compound; symmetry; functional; result
Y4Ta2Si3C3; C2/c, #15; r2SCAN; "mean net atomic charge of Y from Bader analysis 1.68 e; mean net atomic charge of Ta from Bader analysis 1.52 e; mean net atomic charge of Si from Bader analysis -1.17 e; mean net atomic charge of C from Bader analysis -2.08 e"
Ge5SbTe4; I4/mmm, #139; r²SCAN+rVV10; "mean net atomic charge of Ge from Bader analysis 0.32 e; mean net atomic charge of Sb from Bader analysis -0.07 e; mean net atomic charge of Te from Bader analysis -0.39 e"
Zr3NiSi2; Pnma, #62; r2SCAN; "mean net atomic charge of Zr from Bader analysis 1.40 e; mean net atomic charge of Ni from Bader analysis -1.20 e; mean net atomic charge of Si from Bader analysis -1.50 e"
HfFe2P2; P-3m1, #164; r2SCAN; "mean net atomic charge of Hf from Bader analysis 1.81 e; mean net atomic charge of Fe from Bader analysis 0.36 e; mean net atomic charge of P from Bader analysis -1.26 e"